According to GLLB-SC, NaAlTe2 [No. 140] (remark: doubtful) has a hole mass (harmonic mean over directions) of 0.529 m_e.
At the PBEsol level, MgAgN [No. 62] ([100] axis strained uniaxially by +0.8%) shows a lattice constant a of 7.660 Å, a lattice constant b of 3.553 Å, a lattice constant c of 5.701 Å, a density of 6.258 g/cm³, a mean distance to the nearest neighbour of 2.248 Å and a shortest distance from Mg to its first shell of neighbours of 2.215 Å.
At the AM05 level, HfTiO4 [No. 26] (-0.75% biaxial strain parallel to (100)) shows a hole mass (harmonic mean over directions) of 3.836 m_e.
At the PBEsol level, PdRuSi [No. 189] (-1% biaxial strain parallel to (0001)) shows a strain normal to the (0001) plane of 1.455 %.
Measurements on BaCl2 (Pnma) find a refractive index of 1.736 (α). According to PBE+D3(BJ), orthorhombic BaCl2 [Pnma] has a lowest optical phonon at the zone centre (negative if imaginary) of 34.37 cm⁻¹, a mean electronic relative permittivity of 3.268 and a long-wavelength refractive index (mean over directions) of 1.808.
At the PBE level, Li2TaNbO6 [No. 146] (+0.75% biaxial strain parallel to (0001)) shows a lattice constant a of 5.226 Å, a lattice constant c of 13.90 Å, a density of 5.816 g/cm³, a mean distance to the nearest neighbour of 1.947 Å, a shortest distance from Nb to its first shell of neighbours of 1.904 Å and a longest distance from Nb to its first shell of neighbours of 2.125 Å.
At the PBEsol level, spinel Si3N4 (remark: doubtful: it includes the strain energy of another functional's geometry) shows an energy relative to the P63/m structure of 70.78 meV/atom.
At the SevenNet-0 (machine-learned potential) level, Cs2LiSbI6 [Fm-3m] (-0.75% biaxial strain in the (001) plane) shows a lowest optical phonon at the zone centre (negative if imaginary) of -53.82 cm⁻¹.
At the PET-OMAD-S (machine-learned potential) level, AlB2 [No. 191] (+2.25% biaxial strain parallel to (10-10)) shows a lowest optical phonon at the zone centre (negative if imaginary) of 243.6 cm⁻¹.
According to PBE, TiNb2N3 [No. 12] (-3.6% biaxial strain parallel to (001)) has a density of states within about 0.4 eV of the Fermi level of 0.435 states/eV per atom, an energy relative to the unstrained cell of 39.51 meV/atom and a mean in-plane stress, positive in tension of -17.46 GPa.
At the PBEsol level, HfSe [No. 187] (cell parameters taken from HfS) (remark: without LO-TO splitting) shows a highest zone-center phonon of 286 cm-1.
According to PBEsol, CrTaO4 [No. 109] (+3% biaxial strain parallel to (001)) has a largest spin moment on one atom of 2.744 μB, an energy relative to the unstrained cell of 21.95 meV/atom and a mean in-plane stress, positive in tension of 10.86 GPa.
At the PBEsol level, Cs2FCl [No. 166] (+2.4% equibiaxial strain in (0001), other strain components zero) (remark: without LO-TO splitting) shows a highest zone-center phonon of 162 cm-1.
According to LDA, InBN2 [P3m1] has a lowest optical phonon at the zone centre (negative if imaginary) of 190.2 cm⁻¹.
At the rigid-ion Morse (force field) level, tetragonal SrTiO3 (remark: doubtful) shows an energy relative to the P63/mmc structure of -74.17 meV/atom.
According to PBEsol, Al2PAs [No. 160] (+1.2% biaxial strain parallel to (0001)) has a volume of 22.0 Å³/atom.